Computed values

Compound	Theory	Remark	Result
F-43m InSb(110) on I-43d Th3Sb4(110)	r²SCAN+rVV10 with HSE06 band edges	-	VBO (InSb relative to Th₃Sb₄) -0.02 eV; CBO (InSb relative to Th₃Sb₄) -0.07 eV
F-43m BP(100) on Ia-3 Sc2O3(100)	r²SCAN+rVV10 with HSE06 band edges	-	VBO (BP relative to Sc₂O₃) 3.30 eV; CBO (BP relative to Sc₂O₃) -0.43 eV
InAs(110) [F-43m]/Ba₂ZnN₂(110) [I4/mmm] interface	r²SCAN+rVV10 with HSE06 band edges	-	VBO (InAs relative to Ba₂ZnN₂) 0.04 eV; CBO (InAs relative to Ba₂ZnN₂) -0.85 eV
AgCd₂GaS₄(100) [Pmn2₁]/AlAs(110) [F-43m] interface	r²SCAN+rVV10 with HSE06 band edges	-	VBO (AgCd₂GaS₄ relative to AlAs) -0.65 eV; CBO (AgCd₂GaS₄ relative to AlAs) -0.41 eV
P-3m1 Rb2PtC2(10-10) on P-31m CaSb2O6(10-12)	r²SCAN+rVV10 with HSE06 band edges	-	VBO (Rb₂PtC₂ relative to CaSb₂O₆) 3.35 eV; CBO (Rb₂PtC₂ relative to CaSb₂O₆) 0.03 eV
P4/nmm BaHCl(001) on Fm-3m BaO(100)	r²SCAN+rVV10 with HSE06 band edges	-	VBO (BaHCl relative to BaO) -2.01 eV; CBO (BaHCl relative to BaO) -0.81 eV
P42/mnm SnO2(100) on F-43m ZnS(110)	r²SCAN+rVV10 with HSE06 band edges	-	VBO (SnO₂ relative to ZnS) -1.80 eV; CBO (SnO₂ relative to ZnS) -2.35 eV
P-4m2 InGaAs2(112) [zincblende (110)] on P-43m Cu3NbSe4(110)	r²SCAN+rVV10 with HSE06 band edges	-	VBO (InGaAs₂ relative to Cu₃NbSe₄) 0.73 eV; CBO (InGaAs₂ relative to Cu₃NbSe₄) -0.86 eV
Y₂GeO₅(20-1) [C2/c]/AlAs(110) [F-43m] interface	r²SCAN+rVV10 with HSE06 band edges	-	VBO (Y₂GeO₅ relative to AlAs) -2.80 eV; CBO (Y₂GeO₅ relative to AlAs) 1.08 eV
As₂Te₃(100) [C2/m]/RbTmS₂(0001) [R-3m] interface	r²SCAN+rVV10 with HSE06 band edges	4f levels left out	VBO (As₂Te₃ relative to RbTmS₂) -0.45 eV; CBO (As₂Te₃ relative to RbTmS₂) -2.96 eV
MgH₂(101) [P4₂/mnm]/HfZrO₄(101) [P-1] [baddeleyite (-101)] interface	r²SCAN+rVV10 with HSE06 band edges	-	VBO (MgH₂ relative to HfZrO₄) 1.37 eV; CBO (MgH₂ relative to HfZrO₄) 0.88 eV
ZnSnAs₂(100) [I-42d]/CdS(100) [F-43m] interface, lattice match 2	DFT-HSE06	not checked against measurements	VBO (ZnSnAs₂ relative to CdS) 1.19 eV; CBO (ZnSnAs₂ relative to CdS) -0.26 eV